| crystal | symmetry | method | result |
|---|---|---|---|
| ThZnAsN | R-3m | r²SCAN | crystallographic density D_x 8.24 g cm⁻³; formation energy ΔE_cp relative to the most competing phases 31 meV/atom; E_coh 5.06 eV/atom |
| ZnPtBa2C6 | #187 | r2SCAN+rVV10 | crystallographic density D_x 6.27 g cm⁻³; formation energy ΔE_cp relative to the most competing phases -16 meV/atom; E_coh 6.19 eV/atom; electronic density of states at the Fermi level N(E_F) 0.30 per eV per atom |
| CaEu2As4 | Fdd2 | r2SCAN+rVV10 | crystallographic density D_x 6.06 g cm⁻³; formation energy ΔE_cp relative to the most competing phases 13 meV/atom; E_coh 3.95 eV/atom; electronic density of states at the Fermi level N(E_F) 0.41 per eV per atom |
| Ta2FeNiGe2 | I-42d | r²SCAN | crystallographic density D_x 11.23 g cm⁻³; E_coh 5.87 eV/atom |
| W3Mg4TeO16 | #3 | HSE06 | crystallographic density D_x 6.52 g cm⁻³; formation energy ΔE_cp relative to the most competing phases 1 meV/atom |
| GaIr3 | #194 | r²SCAN | crystallographic density D_x 18.85 g cm⁻³; formation energy ΔE_cp relative to the most competing phases 163 meV/atom; E_coh 6.11 eV/atom; electronic density of states at the Fermi level N(E_F) 0.64 per eV per atom |
| Sb2TeSe5 | Cmcm | r2SCAN+rVV10 | crystallographic density D_x 5.01 g cm⁻³; formation energy ΔE_cp relative to the most competing phases 125 meV/atom; E_coh 2.76 eV/atom; electronic density of states at the Fermi level N(E_F) 0.16 per eV per atom |
| Zn3SnAs2Te2 | P-4m2 | r2SCAN+rVV10 | crystallographic density D_x 5.65 g cm⁻³; formation energy ΔE_cp relative to the most competing phases 5 meV/atom; E_coh 2.84 eV/atom |
| Bi4Mo14Cs | #123 | r²SCAN | crystallographic density D_x 9.51 g cm⁻³; E_coh 4.60 eV/atom; electronic density of states at the Fermi level N(E_F) 0.732 per eV per atom |
| Bi4Cu8O4S7 | P2/m | r2SCAN+rVV10 | crystallographic density D_x 7.37 g cm⁻³; formation energy ΔE_cp relative to the most competing phases 49 meV/atom; E_coh 3.91 eV/atom; electronic density of states at the Fermi level N(E_F) 0.16 per eV per atom |
| Y11GeW12O48 | #1 | r2SCAN+U | crystallographic density D_x 7.17 g cm⁻³; formation energy ΔE_cp relative to the most competing phases 93 meV/atom |
| Mo8PdCo7Sr16O48 | #2 | HSE06 | crystallographic density D_x 5.78 g cm⁻³; formation energy ΔE_cp relative to the most competing phases 24 meV/atom |
| PtGe | P213 | r²SCAN | crystallographic density D_x 13.48 g cm⁻³; E_coh 5.05 eV/atom; electronic density of states at the Fermi level N(E_F) 0.263 per eV per atom |
| Al2Os2Si | #139 | r²SCAN | crystallographic density D_x 11.58 g cm⁻³; formation energy ΔE_cp relative to the most competing phases 89 meV/atom; E_coh 6.08 eV/atom; electronic density of states at the Fermi level N(E_F) 0.04 per eV per atom |
| In4Au11AgPd20Ti4 | #2 | r²SCAN | crystallographic density D_x 13.06 g cm⁻³; formation energy ΔE_cp relative to the most competing phases 28 meV/atom; E_coh 4.21 eV/atom; electronic density of states at the Fermi level N(E_F) 0.24 per eV per atom |
| Al7GaLa7SrO24 | #146 | r²SCAN | crystallographic density D_x 6.42 g cm⁻³; formation energy ΔE_cp relative to the most competing phases 21 meV/atom; E_coh 6.57 eV/atom; electronic density of states at the Fermi level N(E_F) 0.40 per eV per atom |